First-principles data

| Compound | Symmetry | System | Method | Static permittivity entered in the AMSET transport calculation | Effective polar phonon frequency in energy units [meV] |
|---|---|---|---|---|---|
| Ni2Tl2O7 | Fd-3m | temperature: 900, bands: hse06, carriers: electrons, doping: 19 | phonons at Γ and the response to a field (r2SCAN+U) | 20.4 | 33 |
| BiMg3Sb5 | I212121 | - | phonons at Γ and the response to a field (r2SCAN+rVV10) | 19.1 | 17 |